According to r²SCAN, ScHf5 (P-62m, no. 189) has an E_f of -0.01 eV atom⁻¹.
According to r²SCAN, Mg2Ir4In2B (I4/mmm, no. 139) has an average partial charge on magnesium by Bader partitioning of 1.63 e, an average partial charge on iridium by Bader partitioning of -1.14 e, an average partial charge on indium by Bader partitioning of 0.67 e and an average partial charge on boron by Bader partitioning of -0.03 e.
At the r²SCAN+SOC level, C14H16O (P-1, no. 2) shows a SOC-induced valence-band spin splitting of 0.00 meV, a k-linear spin-splitting coefficient of the valence band of 0.00 eV Å, a CB spin splitting of 0.00 meV and a SOC-induced spin-splitting parameter α (conduction band) of 0.00 eV Å.
At the r²SCAN+rVV10 level, C6H16CdN2O11 (C2/c, no. 15) shows an average partial charge on nitrogen by Bader partitioning of -1.32 e, an average partial charge on hydrogen by Bader partitioning of 0.49 e, an average partial charge on cadmium by Bader partitioning of 1.41 e, an average partial charge on carbon by Bader partitioning of 1.22 e and an average partial charge on oxygen by Bader partitioning of -1.26 e.
According to r²SCAN, PuOTe (P4/nmm, no. 129) has a nearest-neighbour Pu–O distance of 2.35 Å and a nearest-neighbour Pu–Te distance of 3.25 Å.
According to r²SCAN, La2CuAgAs2O2 (P-4m2) has an interband contribution to ε_2 at 3 eV of 8.3 and an interband contribution to ε_2 at 5 eV of 4.7.
At the r²SCAN+rVV10 level, La3BiAs (Pnma, no. 62) shows an absolute value of the nuclear quadrupole coupling constant of arsenic of 35.4 MHz and a highest zero-field quadrupole resonance frequency of the As nuclei of 18.1 MHz.
At the r²SCAN level, BaInF5 (P212121) shows a mean Bader atomic volume of barium of 22.4 Å^3, a mean Bader atomic volume of indium of 10.9 Å^3 and a mean Bader atomic volume of fluorine of 13.3 Å^3.
At the GW (G0W0 from r²SCAN) level, barium tellurate (P21/c, no. 14) shows a theoretical band gap E_g of 5.15 eV.
According to r²SCAN, Rh3Zn2Sn (P-3m1, no. 164) has an EFG tensor eigenvalue V_zz for Zn of 0.20 ×10²¹ V/m², an EFG asymmetry parameter η at the Zn site of 0.00, an absolute value of the nuclear quadrupole coupling constant of zinc of 0.585 MHz, a highest zero-field quadrupole resonance frequency of the Zn nuclei of 0.176 MHz, an EFG tensor eigenvalue V_zz for Sn of 0.80 ×10²¹ V/m² and an EFG asymmetry parameter η at the Sn site of 0.00.
At the r²SCAN level, Li3SmSb2 (P-3m1) shows an E_f of -0.99 eV atom⁻¹.
According to r²SCAN, Ni7Ga (Fm-3m) has a real part of the relative permittivity at 633 nm of -10 and an imaginary part of the relative permittivity at 633 nm of 18.
At the r²SCAN level, high-temperature Ru2Ge3 shows an electron occupation of the 4d subshell per ruthenium atom of 7.5, a VBM-referenced center of mass of the occupied Ru 4d partial DOS of -2.86 eV, an electron occupation of the 4s subshell per germanium atom of 1.4, a VBM-referenced center of mass of the occupied Ge 4s partial DOS of -8.97 eV, an electron occupation of the 4p subshell per germanium atom of 2.5 and a VBM-referenced center of mass of the occupied Ge 4p partial DOS of -4.05 eV.
According to r²SCAN+SOC, RbBCl3 (Pnnm, no. 58) has a r2SCAN+SOC band gap of 5.38 eV.
At the r²SCAN level, Rh5ZnB2 (Immm) shows a real part of the relative permittivity at 633 nm of -5.1 and an imaginary part of the relative permittivity at 633 nm of 25.
According to r²SCAN+rVV10, Ba3Sc2O5Br2 (I4/mmm, no. 139) has an inverse volume compressibility of 59.5 GPa.